{"formula": "hydroxylated α-quartz SiO₂(0001) (9.7 geminal silanols/nm²)", "case": "etch step (*O)SiF3 + H(g) → *OH + SiF3(g) (H• breaking the last Si-O back bond, from the O side; once the site has reacted with 1 HF), 1.44 nm² cell", "xc": "r²SCAN+rVV10", "new O-H bond length in the product [angstrom]": 0.98}